Formula & Space group & Case & Method & Remark & Result & observed \\
\hline
Zr4CAs4 & I4/mmm & (100) surface, 4.6 Å film & DFT (PBE) & - & electron affinity 3.79 eV & - \\
Si2GeN4 & P21/m & (010) surface, 4.4 Å film & DFT (PBE) & - & ionization energy 5.84 eV & - \\
RuGe (110) surface & Pm-3m & film thickness 12.7 Å & r2SCAN+rVV10 & - & work function 4.86 eV & - \\
CuAgTi3TeP6O24 & R3 & - & MACE-MPA-0 (machine-learned potential) & - & volume 13.6 Å³/atom & - \\
La$_{2}$OS$_{2}$ (010) surface & Pnma & film thickness 8.2 Å & DFT (PBE) & - & surface energy 0.83 J/m2 & - \\
RuFe & - & (110) film, about 8 Å thick & DFT-LDA & - & net magnetic moment 1.32 μB/atom & - \\
TiZrPTe$_{2}$ & R3m & nanosheet, 1 monolayer & PBE+D3(BJ) & - & work function 4.95 eV & - \\
Tl$_{2}$FeGeTe$_{4}$ (100) surface & I-42m & film thickness 8.2 Å & DFT (PBEsol) & - & largest spin moment on one atom 3.128 μB & - \\
Ga$_{3}$P$_{2}$N & Cmc2$_{1}$ & - & r2SCAN meta-GGA & - & volume 16.8 Å³/atom & - \\
Bi$_{2}$Sb$_{2}$SeTe$_{5}$ & Cm & - & PBE+D3(BJ) & - & formation energy -0.20 eV/atom & - \\
hcp scandium (10-10) surface & P6$_{3}$/mmc & film thickness 11.5 Å & DFT (PBE) & - & surface energy 1.19 J/m2 & - \\
rhombohedral lanthanum aluminium oxide & R-3c & - & DFT (PBE) & - & density 6.373 g/cm³; mean distance to the nearest neighbour 2.036 Å; lattice constant a 5.411 Å; lattice constant c 13.19 Å; mean distance from La to its 6 nearest neighbours 2.599 Å & density 6.51 g/cm³ (rhombohedral perovskite), a = 3.79 Å (rhombohedrally distorted perovskite, pseudo-cubic cell) \\
CaBe2CS & P3m1 & (11-20) surface, 3.4 Å film & DFT (PBE) & - & mean distance to the nearest neighbour 1.898 Å; distance between the film's outermost nuclei 2.060 Å; shortest distance between two atoms 1.644 Å & - \\
MoAlB MAB phase (001) surface & - & film thickness 6.2 Å & DFT-LDA & - & density of states within about 0.2 eV of the Fermi level 0.688 states/eV per atom & - \\
scheelite-type NaO4I & I41/a & (001) surface, 8.8 Å film & r2SCAN meta-GGA & - & mean distance to the nearest neighbour 1.887 Å; distance between the film's outermost nuclei 7.924 Å; shortest distance between two atoms 1.770 Å & - \\
La$_{2}$Bi (100) surface & I4/mmm & film thickness 4.6 Å & AM05 & - & calculated band gap 0.00 eV & - \\
ScAlO3 & R3c & - & HSE03 & - & calculated widest gap near the Fermi level 6.314 eV; calculated gap between filled and empty levels 6.314 eV & - \\
MgZnO$_{2}$ (11-20) surface & P3m1 & film thickness 9.9 Å & PBE+D3(BJ) & doubtful: it includes the strain energy of another functional's geometry & surface energy 1.39 J/m2 & - \\
ThRh2 & P63/mmc & (10-10) surface, 12.1 Å film & DFT (PBEsol) & - & work function 3.43 eV & - \\
TaIrSi$_{2}$ & Pmn2$_{1}$ & - & MACE-MPA-0 (machine-learned potential) & - & formation energy -0.37 eV/atom & - \\
WMoSe3Te & - & sheet & DFT (PBEsol) & doubtful & ionization energy 5.32 eV & - \\
ZrNiAl & P-62m & - & PET-OMat-S (machine-learned potential) & - & formation energy -0.65 eV/atom & - \\
TaW2N3 & R32 & - & DFT (PBEsol) & - & density of states within about 0.4 eV of the Fermi level 0.444 states/eV per atom & - \\
SnSi2Ge3 & P3m1 & Bi substituting for Ge (next to 4 Si), 1 in 12 & r2SCAN+rVV10 & doubtful: it includes the strain energy of another functional's geometry & substitution energy 1.37 eV & - \\